Simulation summary

[DFT-r2SCAN] SrPbO3 in I4/mcm, in the BaPbO3 lattice: ⟨dNN⟩ = 2.290 angstrom, average nearest-neighbor distance at the 8-coordinate Sr site = 2.840 angstrom
[DFT-PBEsol] TlAlPAs in Cc, in the InAlPAs lattice: ⟨dNN⟩ = 2.427 angstrom, average nearest-neighbor distance at the 4-coordinate Tl site = 2.615 angstrom
[DFT-PBEsol] Na4BaCS in P-6m2, in the Na4SrCS lattice: ⟨dNN⟩ = 2.681 angstrom, average nearest-neighbor distance at the 3-coordinate Ba site = 2.718 angstrom
[DFT-PBEsol] NiO, sheet, on the lattice of SnO: ⟨dNN⟩ = 1.905 angstrom, separation of the outermost nuclei along the surface normal = 0.469 angstrom, average nearest-neighbor distance at the 4-coordinate Ni site = 1.905 angstrom
[rev-vdW-DF2] Ge2SbAsTe5 in P3m1, +1.6% biaxial strain in the (0001) plane, other dimensions held: ⟨dNN⟩ = 2.982 angstrom, shortest Sb–neighbor distance in the first coordination shell = 3.023 angstrom, longest Sb bond length in the first coordination shell = 3.201 angstrom
[DFT-r2SCAN] TaNb2P3 in Fdd2, strained +1.5% in shear between [010] and [001]: ⟨dNN⟩ = 2.525 angstrom, shortest P–neighbor distance in the first coordination shell = 2.524 angstrom, longest P bond length in the first coordination shell = 2.546 angstrom
[DFT-PBE] V4CP2 in P-62m, -4.5% strain along [11-20], no Poisson relaxation: ⟨dNN⟩ = 2.098 angstrom, shortest C–neighbor distance in the first coordination shell = 1.971 angstrom, longest C bond length in the first coordination shell = 2.080 angstrom
[DFT-PBEsol] Ca2ZrTiO6 in I4/m, on the lattice of Sr2ZrTiO6: ⟨dNN⟩ = 2.090 angstrom, average nearest-neighbor distance at the 12-coordinate Ca site = 2.836 angstrom
[DFT-PBE] KLaTi2O6 in Amm2, strained +3.6% in shear between [001] and [100]: ⟨dNN⟩ = 2.051 angstrom, shortest Ti–neighbor distance in the first coordination shell = 1.870 angstrom, longest Ti bond length in the first coordination shell = 2.100 angstrom
[DFT-PBEsol] WSSe, free-standing 2D crystal, in the PtSSe lattice: ⟨dNN⟩ = 2.505 angstrom, separation of the outermost nuclei along the surface normal = 2.844 angstrom, average nearest-neighbor distance at the 6-coordinate W site = 2.529 angstrom
[DFT-PBEsol] Gd2AuSn4 in P-4m2, +2.4% strain along [100], no Poisson relaxation: ⟨dNN⟩ = 2.968 angstrom, shortest Gd–neighbor distance in the first coordination shell = 2.985 angstrom, longest Gd bond length in the first coordination shell = 3.676 angstrom
[DFT-PBE] Ag6InSn in P4/mmm, (001) in-plane biaxial strain of +3%, no out-of-plane cell relaxation: ⟨dNN⟩ = 3.035 angstrom, shortest In–neighbor distance in the first coordination shell = 3.030 angstrom, longest In bond length in the first coordination shell = 3.125 angstrom
[r²SCAN+rVV10] TaZrTe4 in P2/m, in the TaPtTe4 lattice: ⟨dNN⟩ = 2.819 angstrom, average nearest-neighbor distance at the 6-coordinate Zr site = 2.885 angstrom
[DFT-PBEsol] Sc2SiGeO7 in Cm, in the In2SiGeO7 lattice: ⟨dNN⟩ = 1.771 angstrom, average nearest-neighbor distance at the 6-coordinate Sc site = 2.154 angstrom
[DFT-PBEsol] YGaAl2O6 in Pm, on the lattice of InGaAl2O6: ⟨dNN⟩ = 1.866 angstrom, avg. 1NN shell distance (Y site) = 2.130 angstrom
[PBE+D3(BJ)] ZrReSe4 in P-6m2, +2.4% strain along [11-20], no Poisson relaxation: ⟨dNN⟩ = 2.607 angstrom, shortest Se–neighbor distance in the first coordination shell = 2.541 angstrom, longest Se bond length in the first coordination shell = 2.675 angstrom
[DFT-r2SCAN] Ti2Al3C4 in P63/mmc, on the lattice of Hf2Al3C4: ⟨dNN⟩ = 2.091 angstrom, average nearest-neighbor distance at the 6-coordinate Ti site = 2.340 angstrom
[DFT-PBE] InGaP2 in P3m1, -3% strain along [1-100], no Poisson relaxation: ⟨dNN⟩ = 2.427 angstrom, shortest Ga–neighbor distance in the first coordination shell = 2.363 angstrom, longest Ga bond length in the first coordination shell = 2.433 angstrom
[DFT-PBEsol] InScAlN3 in P3m1, in the InGaAlN3 lattice: ⟨dNN⟩ = 1.955 angstrom, average nearest-neighbor distance at the 4-coordinate Sc site = 2.019 angstrom
[DFT-PBEsol] Ag5InSnSb in Pmm2, (001) in-plane biaxial strain of +3%, no out-of-plane cell relaxation: ⟨dNN⟩ = 2.932 angstrom, shortest Sn–neighbor distance in the first coordination shell = 2.944 angstrom
[DFT-PBEsol] GaAlNP in P3m1, (0001) in-plane biaxial strain of +2%, no out-of-plane cell relaxation: ⟨dNN⟩ = 2.078 angstrom, shortest P–neighbor distance in the first coordination shell = 2.260 angstrom, longest P bond length in the first coordination shell = 2.400 angstrom
[DFT-PBEsol] Ag2SO4 in Fddd, in the Na2SO4 lattice: ⟨dNN⟩ = 1.725 angstrom, average nearest-neighbor distance at the 6-coordinate Ag site = 2.450 angstrom
[DFT-PBEsol] CuAuBrI in Pmm2, in the CuAuClI lattice: ⟨dNN⟩ = 2.483 angstrom, average nearest-neighbor distance at the 4-coordinate Br site = 2.513 angstrom
[DFT (LDA)] RuPdZn2 in Pmm2, +1% biaxial strain in the (010) plane, other dimensions held: ⟨dNN⟩ = 2.602 angstrom, shortest Pd–neighbor distance in the first coordination shell = 2.618 angstrom, longest Pd bond length in the first coordination shell = 2.803 angstrom